compound; symmetry; case; functional; result; observed
α-WO₃; P4/nmm; -; GW (G0W0 from PBE); calculated bandgap 1.13 eV; WO3 (P21/c): band gap = 2.7 eV (n-type)
ordered Hf₀.₅Ti₀.₅Si; Pmc2₁; 3:3 superlattice; rev-vdW-DF2; mean density of states in a window of roughly ±0.4 eV centred on EF 0.363 states/eV per atom; -
CdZnSeS; P4̄m2; 2:2 superlattice; PBE; "density 4.860 g/cm^3; mean nearest-neighbour distance 2.474 Å; unit-cell parameter a 4.099 Å; c-axis lattice parameter 11.75 Å; average distance from Se to its 4 nearest neighbors 2.567 Å; average distance from S to its 4 nearest neighbors 2.482 Å"; -
WMoSe₂S₂; P6̄m2; 2:2 superlattice; rVV10; "directionally averaged hole effective mass (harmonic mean) 0.800 m₀; G_Hill 34.94 GPa; Hill Young's modulus EH 86.43 GPa; elastic stiffness coefficient c11 192.7 GPa; elastic stiffness coefficient c12 46.66 GPa; elastic stiffness coefficient c13 13.47 GPa"; -